{"compound": "PtPd5Ag4(110) slab", "space_group": "P4/mmm, No. 123", "system": "thickness t = 5.9 Å", "method": "GGA-PBEsol", "theoretical energy band gap [eV]": 0.00}
{"compound": "Si4SOSe6", "space_group": "Cm, No. 8", "method": "HSE06+D3", "theoretical energy band gap [eV]": 3.19}
{"compound": "CdHgSeTe(11-20) slab", "space_group": "R3m, No. 160", "system": "thickness t = 6.7 Å", "method": "HSEsol", "theoretical energy band gap [eV]": 1.60}
{"compound": "Ir2Co4Pt", "space_group": "C2, No. 5", "method": "PBEsol+DMFT", "theoretical energy band gap [eV]": 0.00}
{"compound": "Ba2YS3(11-20) slab", "space_group": "P-3m1, No. 164", "system": "thickness t = 12.5 Å", "method": "HSE", "theoretical energy band gap [eV]": 0.00}
{"compound": "SrMg6In2", "space_group": "P4/mmm, No. 123", "method": "r²SCAN", "theoretical energy band gap [eV]": 0.00}
{"compound": "Fe2PtNi(100) slab", "space_group": "I-4m2, No. 119", "system": "thickness t = 7.3 Å", "method": "HSE", "theoretical energy band gap [eV]": 0.00}
{"compound": "CsF2", "space_group": "I4/mmm", "method": "HISS+SOC", "theoretical energy band gap [eV]": 0.00}